DFT results

* NbTaPtS4Se2 in No. 8: r2SCAN+rVV10 (remark: doubtful: it includes the strain energy of another functional's geometry) enthalpy of mixing ΔH_mix from the C2/m end members PtNb2S4Se2 and PtTa2S4Se2 -0.349 meV/atom